Compound; Space group; Functional; Result; measured
orthorhombic lead mercury fluoride (PbHg2F6); Cmce; r²SCAN; magnetic moment per atom 0.00 μB/atom; -
KFeSe2; C2/c; r²SCAN; bulk modulus B_0 26 GPa; -
Ni3Si2; Cmcm; r²SCAN; ΔH_f -0.50 eV atom⁻¹; Ni3Si2 (Cmc21): formation enthalpy = -232.3 kJ/mol (298 K)
trigonal Cs3(TeO3)Cl; P3m1; r2SCANh; cell volume per atom 34.0 Å^3/atom; -
monoclinic copper cadmium oxide (Cu2Cd3O5); P21/c; r2SCAN+U; cell volume per atom 11.9 Å^3/atom; -
YMo4N5; Pmc21; r²SCAN; magnetic moment per atom 0.00 μB/atom; -
monoclinic Cs3NaLiAl3TiF18; Cm; r²SCAN; magnetic moment per atom 0.00 μB/atom; -
Zn2SiO4-II; -; PBEsol; bulk modulus B_0 143 GPa; -